Crystal  System  Functional  Remark  E_ads of the molecule (negative = bound) [eV]
dehydrated amorphous SiO2 with 1.4 free OH groups per nm² and strained, exposed Si atoms  Si2H6 adsorbed, lateral cell area: 1.45 nm²  rev-vdW-DF2//r2SCAN+rVV10  not checked against measurements; a lower, reacted state exists; one patch of a glass that a learned potential made; the slab has a lower form  -0.48